DFT results

* the Ni adatom on Al/Ni-terminated D513 Ni2Al3(11-20), ideal cut: RPBE (remark: not checked against measurements; uses lower magnetic states in which it wasn't relaxed; this ideal face wouldn't be stable in equilibrium) effective formation energy (against the bulk, stoichiometric crystal at 300 °C) 0.26 eV
* Si adatom on the Si/Ti-terminated (010) surface of FeB-type TiSi, bulk-terminated surface: RPBE (remark: not checked against measurements; this ideal face wouldn't be stable in equilibrium) effective formation energy (against the bulk, stoichiometric crystal at 300 °C) -0.39 eV
* Sc adatom on Al-terminated L12 Al3Sc(110), ideal surface with the energetically preferred termination: PBEsol (remark: not checked against measurements; its lowest form is Sc on Al's site plus Al adatom) effective formation energy (against the bulk, stoichiometric crystal at 300 °C) 0.82 eV
* Pd2Al3 in P-3m1, Al vacancy: r2SCAN (remark: this method missed its lab check on diffusion in compounds) effective formation energy (stoichiometric crystal at 300 °C) 1.98 eV
* vacant Si site on the Ni/Si-terminated (010) facet of NiSi (structure type MnP), bulk-terminated surface: RPBE (remark: not checked against measurements; its lowest form is 2 × Si vacancy plus Si on Ni's site plus Ni adatom; a lower form of the defect may exist; this ideal face wouldn't be stable in equilibrium) effective formation energy (against the bulk, stoichiometric crystal at 300 °C) 0.54 eV
* Ti adatom on Al/Ti-terminated L10 TiAl(110), bulk-terminated surface: RPBE (remark: not checked against measurements; its lowest form is Ti on Al's site plus Al adatom; uses lower magnetic states in which it wasn't relaxed) effective formation energy (against the bulk, stoichiometric crystal at 300 °C) 1.49 eV
* orthorhombic ZrSi2 (zirconium disilicide) in Cmcm, #63, Zr on Si's site paired with one Si vacancy: PBEsol (remark: the same calculation in r2SCAN missed its lab check on diffusion in compounds) effective formation energy (stoichiometric crystal at 300 °C) 4.23 eV
* single rhodium atom adsorbed on the Si-terminated (110) facet of RhSi in the B20 structure, ideal surface with the energetically preferred termination: RPBE (remark: not checked against measurements; uses lower magnetic states in which it wasn't relaxed) effective formation energy (against the bulk, stoichiometric crystal at 300 °C) 0.97 eV
* Ru2Al3 in I4/mmm, interstitial Ru: r2SCAN (remark: not checked against measurements; uses lower magnetic states in which it wasn't relaxed) effective formation energy (stoichiometric crystal at 300 °C) 6.39 eV
* ZrAl in Cmcm, Zr on Al's site paired with one Al vacancy: RPBE (remark: the same calculation in r2SCAN missed its lab check on diffusion in compounds) effective formation energy (stoichiometric crystal at 300 °C) 2.86 eV
* Al vacancy at the C15-Al2Sc(100) surface with Sc termination, ideal surface with the energetically preferred termination: PBEsol (remark: not checked against measurements; its lowest form is Sc vacancy plus Sc on Al's site; this ideal face wouldn't be stable in equilibrium) effective formation energy (against the bulk, stoichiometric crystal at 300 °C) 0.53 eV
* ScAl in Pm-3m, Sc-Al divacancy: RPBE (remark: the same calculation in r2SCAN missed its lab check on diffusion in compounds) effective formation energy (stoichiometric crystal at 300 °C) 1.47 eV
* Ir surface vacancy on MnP-structured IrSi(010) with mixed Ir–Si termination, bulk-terminated surface: r2SCAN (remark: not checked against measurements; the perfect crystal would probably distort at 0 K; this ideal face wouldn't be stable in equilibrium; the crystal distorts easily, so it may depend on the cell; may not be converged with the cell's size) effective formation energy (against the bulk, stoichiometric crystal at 300 °C) 0.74 eV
* the Al adatom on Al/Ru-terminated CsCl-type RuAl(211), ideal cut: RPBE (remark: not checked against measurements; this ideal face wouldn't be stable in equilibrium; uses lower magnetic states in which it wasn't relaxed) effective formation energy (against the bulk, stoichiometric crystal at 300 °C) -0.31 eV
* Cu adatom on Al/Cu-terminated D513 Cu2Al3(10-10), ideal surface with the energetically preferred termination: PBEsol (remark: not checked against measurements; its lowest form is Cu on Al's site plus Al adatom; a lower form of the defect may exist; this ideal face wouldn't be stable in equilibrium) effective formation energy (against the bulk, stoichiometric crystal at 300 °C) 0.33 eV
* single silicon adatom on the silicon-terminated (011) face of MnP-structured PdSi, ideal surface with the energetically preferred termination: r2SCAN (remark: not checked against measurements; this ideal face wouldn't be stable in equilibrium) effective formation energy (against the bulk, stoichiometric crystal at 300 °C) -0.02 eV
* Ti vacancy on Si-terminated C49 TiSi2(021), bulk-terminated surface: RPBE (remark: not checked against measurements; its lowest form is Si vacancy plus Ti vacancy plus Si adatom; another, rearranged cut of this plane is lower; this ideal face wouldn't be stable in equilibrium) effective formation energy (against the bulk, stoichiometric crystal at 300 °C) 0.60 eV
* Ru adatom on the Ru/Si-terminated (110) surface of CsCl-type RuSi, bulk-terminated surface: RPBE (remark: not checked against measurements; its lowest form is Ru on Si's site plus Si adatom; uses lower magnetic states in which it wasn't relaxed) effective formation energy (against the bulk, stoichiometric crystal at 300 °C) 2.75 eV
* LaSi2 in I41/amd, La vacancy: r2SCAN (remark: this method missed its lab check on diffusion in compounds) effective formation energy (stoichiometric crystal at 300 °C) 0.75 eV
* Al vacancy on Al-terminated A15 Mo3Al(111), ideal surface with the energetically preferred termination: RPBE (remark: not checked against measurements; its lowest form is Al vacancy plus Al on Mo's site plus Mo on Al's site; uses lower magnetic states in which it wasn't relaxed; this ideal face wouldn't be stable in equilibrium) effective formation energy (against the bulk, stoichiometric crystal at 300 °C) 0.40 eV